- hexagonal silicon carbide (space group P63/mmc): MACE-MPA-0 (machine-learned potential) energy per atom referenced to the Cm structure 228.1 meV/atom